Simulation summary

We ran HISS on the (0001) surface of Fe3Ni (R-3m, rhombohedral) (4.8 Å film) and found that its calculated E_g is 0.00 eV.
When the (010) surface of FeCo5Al6 (Cmmm) (18.0 Å film) is calculated with r2SCAN-L, the vacuum work function is 4.78 eV.